Computed values

The reaction N-H* + HfCl4 → N-HfCl3* + HCl (first ligand exchange) on NH₂- and H-covered AlN(101̄0), each outermost Al bearing one NH₂ and each outermost N one H (0.93 nm² cell) was studied in RPBE//r2SCAN+rVV10 (remark: not checked against measurements), where its adsorption energy before reaction (negative if bound) equals -0.46 eV and its E(separated products, best site found) − E(separated reactants) equals 0.50 eV.